Computed values

bond-breaking step RuO4* → RuO3* + oxygen adatom on ruthenium (0001) with a preadsorbed NH density of 5.9 nm⁻², cell cross-section 1.02 nm^2 by r2SCAN+rVV10//rev-vdW-DF2 (remark: the same calculation in rev-vdW-DF2 missed its lab check on clean surfaces' barriers; an adsorbed state may be short-lived; the top lies below the separated reactants or products) => intrinsic activation energy of the surface step, from the adsorbed reactant -0.01 eV
reaction cyclo[CH(Si)CHCHCHCH]* → (Cp)* + Si* on Si-terminated tetragonal MoSi2(112) by r2SCAN+rVV10//rev-vdW-DF2 (remark: the same calculation in rev-vdW-DF2 missed its lab check) => intrinsic activation energy of the surface step, from the adsorbed reactant 0.49 eV
the reaction cyclo[CH(SiH2)CHCHCHCH]* → cyclo[CH(SiH)CHCHCHCH]* + H* on Si-terminated C54-TiSi2(111) by RPBE//rev-vdW-DF2 => intrinsic activation energy of the surface step, from the adsorbed reactant 0.26 eV
the reaction CCHCHCHCC* → CCHCHCHC* + C* on Al/Sc-terminated Al3Sc(111) by rev-vdW-DF2 (remark: this method missed its lab check) => intrinsic activation energy of the surface step, from the adsorbed reactant 0.67 eV
bond-breaking step that turns adsorbed CHOH into adsorbed COH plus hydrogen adatom on Al/Ir-terminated IrAl(110) by optB88-vdW//rev-vdW-DF2 (remark: the same calculation in rev-vdW-DF2 missed its lab check) => intrinsic activation energy of the surface step, from the adsorbed reactant 1.09 eV
the reaction CH4* → CH3* + H* on Rh(111) precovered with 7.9 CH3 per nm², 1.01 nm² cell by optB88-vdW//rev-vdW-DF2 (remark: the same calculation in rev-vdW-DF2 missed its lab check on clean surfaces' barriers; the barrier may be too high, as the path starts above the reactants' lowest state; the layer rearranges into a higher form than its reference, and a lower one may exist; the search may have missed a lower arrangement of the layer) => intrinsic activation energy of the surface step, from the adsorbed reactant 1.53 eV, ETS relative to the gas-phase reactant 1.36 eV, change in apparent activation energy relative to the clean surface, both measured from the gas phase 0.83 eV
reaction MoCpN* → MoN* + (Cp)* on Mo(111) by RPBE//rev-vdW-DF2 (remark: DFT didn't follow the whole path) => intrinsic activation energy of the surface step, from the adsorbed reactant 1.11 eV
the reaction CH2CCHCC* → CHCCHCC* + H* on Al/Ni-terminated NiAl(110) by RPBE//rev-vdW-DF2 => intrinsic activation energy of the surface step, from the adsorbed reactant 1.23 eV
the reaction CH2NCH2* → CH2NCH* + H* on Ni/Si-terminated NiSi(111) by RPBE//rev-vdW-DF2 => intrinsic activation energy of the surface step, from the adsorbed reactant 1.30 eV
fragmentation CHNH(a) → CH(a) + NH(a) on (210)-oriented TiSi with silicon termination (axis convention b < c < a) by rev-vdW-DF2 (remark: this method missed its lab check) => intrinsic activation energy of the surface step, from the adsorbed reactant 0.86 eV
reaction Mo(Cp)* → Mo(cyclo[CCHCHCHCH])* + H* on Si-terminated Mo3Si(110) by rev-vdW-DF2 (remark: this method missed its lab check) => intrinsic activation energy of the surface step, from the adsorbed reactant 1.63 eV
reaction Cu(acac)* → Cu(CH3C(O)CHC(CH2)O)* + H* on Cu(111), acac: acetylacetonate by rev-vdW-DF2 (remark: this method missed its lab check) => intrinsic activation energy of the surface step, from the adsorbed reactant 1.29 eV
CH3N(CH2)NH2* → CH2N(CH2)NH2* + H* on Ir(111) by r2SCAN+rVV10//rev-vdW-DF2 (remark: the same calculation in rev-vdW-DF2 missed its lab check) => intrinsic activation energy of the surface step, from the adsorbed reactant 0.74 eV
elementary step COOH* → CO* + OH* on θ-CuAl2(001) with Al termination by rev-vdW-DF2 (remark: this method missed its lab check) => intrinsic activation energy of the surface step, from the adsorbed reactant 0.45 eV
reaction (MeCp)* → cyclo[C(CH2)CHCHCHCH]* + H* on Sc/Si-terminated ScSi(010) (axes c < a < b) by RPBE//rev-vdW-DF2 => intrinsic activation energy of the surface step, from the adsorbed reactant 1.08 eV
CHCHCO* → CCHCO* + H* on Ni(111) by RPBE//rev-vdW-DF2 => intrinsic activation energy of the surface step, from the adsorbed reactant 0.76 eV
EtCp–SiCl2 bond cleavage in adsorbed cyclo[C(CH2CH3)(SiCl2)CHCHCHCH] on Si-terminated CoSi2(111) (both fragments adsorbed) by r2SCAN+rVV10//rev-vdW-DF2 (remark: the same calculation in rev-vdW-DF2 missed its lab check) => intrinsic activation energy of the surface step, from the adsorbed reactant 0.90 eV
cleavage of hydrogen from surface-bound C2H2, with CHC and H both staying adsorbed, on tetragonal WSi2(112) terminated by silicon by optB88-vdW//rev-vdW-DF2 (remark: the same calculation in rev-vdW-DF2 missed its lab check) => intrinsic activation energy of the surface step, from the adsorbed reactant 0.91 eV, ETS relative to the gas-phase reactant -1.26 eV
the reaction Al(N(CH3)2)I* → AlI* + N(CH3)2* on Al-terminated γ-TiAl(110) by rev-vdW-DF2 (remark: this method missed its lab check) => intrinsic activation energy of the surface step, from the adsorbed reactant 0.94 eV
reaction Ta(N(CH3)2)5(NH2)* → Ta(N(CH3)2)5* + NH2* on N-terminated ε-TaN(10-11) by optB88-vdW//rev-vdW-DF2 (remark: the same calculation in rev-vdW-DF2 missed its lab check) => intrinsic activation energy of the surface step, from the adsorbed reactant 0.75 eV
fragmentation of adsorbed CH3NH2 into CH3 and NH2 adspecies on Al-terminated RuAl(100) by optB88-vdW//rev-vdW-DF2 (remark: the same calculation in rev-vdW-DF2 missed its lab check; the program warned about an electronic state) => intrinsic activation energy of the surface step, from the adsorbed reactant 1.73 eV
the reaction CH3CHCH* → CH3CCH* + H* on Co(0001) by r2SCAN+rVV10//rev-vdW-DF2 (remark: the same calculation in rev-vdW-DF2 missed its lab check) => intrinsic activation energy of the surface step, from the adsorbed reactant 0.09 eV
reaction Al(CH3CH(CH2)CH3)2(CH3O)* → Al(CH3CH(CH2)CH3)2* + CH3O* on Al-terminated Al3Ta(110) by optB88-vdW//rev-vdW-DF2 (remark: the same calculation in rev-vdW-DF2 missed its lab check; a bond is so stretched that an adsorbate may be little more than its pieces) => intrinsic activation energy of the surface step, from the adsorbed reactant 0.84 eV
CH3CH* → CH3C* + H* step on ruthenium/silicon-terminated CsCl-type RuSi(110) by rev-vdW-DF2 (remark: this method missed its lab check) => intrinsic activation energy of the surface step, from the adsorbed reactant 0.16 eV